DFT results

crystal & symmetry & case & functional & volume [Å3/atom] \\
\hline
Hf2CoPtGe2 & P3m1 & - & MACE-MPA-0 (machine-learned potential) & 17 \\
rhombohedral In$_3$GaSe$_4$ (indium gallium selenide) & R3m, #160 & (0001) biaxial strain, ε = +3% & HSE06+D3(BJ) & 28 \\